Simulation summary

[r2SCAN] In3S4 (I41/amd, no. 141), aluminum at the indium position (AlIn) (4-fold site), 1 in 12: density of electronic states g(E) within roughly 0.4 eV on either side of the Fermi level = 0.222 states/eV per atom